With r2SCAN+rVV10//rev-vdW-DF2, we obtain for AlF2I(ads) → AlFI(ads) + F(ads) on Al-terminated Al3Ti(110) (remark: the same calculation in rev-vdW-DF2 missed its lab check) an activation barrier from the adsorbed reactant of 0.73 eV and an energy of the transition state relative to the gas-phase reactant of -1.77 eV.